Y2Si (space group I4/mcm) was studied in optB86b-vdW, where its N(E) within ~0.2 eV of EF equals 1.574 states/eV per atom.